{"compound": "Zr2Al2O7 in non-crystalline form", "system": "one Kr atom, at rest in the lowest-energy site of one cell, centered 1.76 Å from the nearest atom of the pristine glass, shortest contact Kr–O 2.67 Å", "method": "r2SCAN+rVV10", "remark": "a learned potential made the glass; bonds of the glass change", "QTAIM charge of Kr [e]": 0.00, "max. glass-atom displacement [Å]": 1.05, "glass strain energy [eV]": 2.00}
{"compound": "CH2NH2* → CH2NH* + H* on Al/Cu-terminated θ-CuAl2(101)", "method": "r2SCAN+rVV10//rev-vdW-DF2", "remark": "the same calculation in rev-vdW-DF2 missed its lab check", "transition-state energy relative to the adsorbed reactant [eV]": 1.18}
{"compound": "the transition state for diffusion of F into the stepped Ir(211) surface", "system": "the most weakly bound atom of an adsorbed layer of 9.6 F atoms/nm² (7 per cell), with the others left on the surface, between its most stable site up to 2.15 Å deep and that 2.15 to 4.3 Å deep", "method": "rev-vdW-DF2", "remark": "the saddle leads to a state with a displaced host atom", "ν_⊥(F) (lower of two modes perpendicular to the path, fixed host) [cm^-1]": 338, "upper transverse-mode frequency of fluorine in the rigid-lattice approximation [cm^-1]": 378}
{"compound": "β-Si3N4(0001) with 6.0 NH2 and 6.0 NH per nm²", "system": "band of the antisymmetric Si-N stretch of NH bonded to two Si (one mode per cell) at the reacting site after the step N-H* + SiCl4 → N-SiCl3* + HCl, 1.5 nm² cell", "method": "DFT (PBEsol)", "remark": "not checked against measurements; the product may have lower forms", "out-of-plane IR intensity per cell [km/mol]": 94}
{"compound": "amorphous indium gallium zinc oxide with an atomic ratio of In:Ga:Zn = 2:1:2", "system": "O atom (bonded to 2 In and 2 Zn; 3.79 Å from the defect) at interstitial H (charge -1; as a hydroxyl; nearest metals In at 2.6 Å, Zn at 2.6 Å, Zn at 2.6 Å, In at 2.7 Å and In at 2.8 Å)", "method": "LAK on r2SCAN geometries", "remark": "such values missed their lab check; a learned potential made the glass; it may ionize in a larger cell; metals trap two of the electrons, and in HSE06 such forms are almost never as stable as charge +1", "¹⁷O quadrupole coupling constant (C_Q) [MHz]": 1.79}
{"compound": "bare AlN(10-10)", "system": "surface N atom (bonded to 3 Al, and to B of the adsorbate; 0.1 Å above the adsorbate-free surface's top heavy atom) beside reacted BF3 (split into BF2 (on Al and N) and F (on Al)), coverage 1.08 per nm²", "method": "HSE06 ΔSCF on r2SCAN+rVV10 geometries", "remark": "its lab check passed, but had no case like this; other products may be lower", "binding energy E_b of the nitrogen 1s level with respect to the vacuum level of the surface without adsorbates (calibrated to one measured line) [eV]": 402.87, "ΔE_B(N 1s) relative to the substrate line [eV]": 1.74}
{"compound": "gas-phase reaction [Ga(CF3)3]2 → 2 Ga(CF3)3", "method": "a collision-limit estimate on PBE0-D3(BJ)", "remark": "not checked against measurements", "common logarithm of an upper bound on the high-pressure-limit rate constant in s⁻¹ at 200 °C": 11.9}
{"compound": "second transition state in the aqueous cleavage of the Hf-N bond of HfF3-NHHf(OH)3 (a cluster model of the oxidised surface of a nitride of Hf) by HF2⁻", "system": "3 further explicit waters, etchant at 1 mol/L, a path on which the metal first binds the new group; at this point: Hf-F forms and H transfer", "method": "B3LYP-D4/C-PCM", "Hf–N(leaving group) distance [Å]": 2.251, "imag. freq. (abs. value) [cm^-1]": 121, "r(Hf–F, forming) [Å]": 2.953, "forming bond–leaving group bond angle [degrees]": 63}
{"compound": "tetragonal GaAlSb2", "space_group": "P-4m2", "system": "substitutional bromine impurity at the antimony site (Br_{Sb}), alloy with ordered site occupancies, growth conditions best suited to forming the defect, μ_Br − μ_Br(elemental) = -1.64 eV, μ_Sb − μ_Sb(elemental) = -0.41 eV", "method": "r2SCAN+rVV10 with HSE06 band edges", "remark": "not checked against measurements", "formation energy at the VBM for charge state +2 [eV]": 0.99, "formation energy at the VBM for charge state +1 [eV]": 1.77, "formation energy at the VBM for charge state 0 [eV]": 2.61, "formation energy at the VBM for charge state -1 [eV]": 3.72, "formation energy at the VBM for charge state -2 [eV]": 5.25, "defect formation energy at mid-gap [eV]": 2.08}
{"compound": "am-InGaZnO4", "system": "15 O atoms (those within 4 Å of the defect) at an O vacancy with one H 2.1 Å away (charge -1; as H on metal; the missing O was bonded to 1 Ga and 2 Zn; the metals nearest to the vacant site are Zn at 1.4 Å, Ga at 1.6 Å, Zn at 2.8 Å, Zn at 3.4 Å and Zn at 3.6 Å)", "method": "r2SCAN meta-GGA", "remark": "not checked against measurements; a learned potential made the glass; metals trap two of the electrons, and in HSE06 such forms are almost never as stable as charge +1; without the cell's charged background, about 0.2 eV higher per unit of positive charge", "mean O 1s binding energy shift in the initial-state approximation, relative to the same atoms without the defect [eV]": -0.14}
{"compound": "initially bare amorphous HfO2, with O replaced by 2 Cl at 2.5 per nm²", "system": "recoil ejection of HfCl from the surface, kick away from the surface along its normal, on HfCl as a whole incl. bridging ligands, 3 Hf-O, 3 Hf-Cl and 1 Cl-Hf anchoring bonds, Hf 3.63 Å below the topmost atom, 1.19 nm² cell, 0 K", "method": "HSE06 on r2SCAN geometries", "remark": "not checked against measurements; a learned potential made the glass", "single-point removal energy of neutral HfCl with no geometry optimization [eV]": 19.36}
{"compound": "adsorbate-free In2O3(111) (bixbyite)", "system": "ligand transfer O* + SOF2 → O-SOF* + F*, which hands F to a top In atom (originally bonded to 5 O), lateral cell area of 1.78 nm²", "method": "transition-state theory on RPBE//r2SCAN+rVV10", "remark": "not checked against measurements; a higher saddle may lie on the way", "lg(r/s⁻¹) per free surface site at 150 °C, starting from the gas at a pressure of 1 Torr": -11.3, "lg(r/s⁻¹) per free surface site at 250 °C, starting from the gas at a pressure of 1 Torr": -9.0, "lg(r/s⁻¹) per free surface site at 350 °C, starting from the gas at a pressure of 1 Torr": -7.4}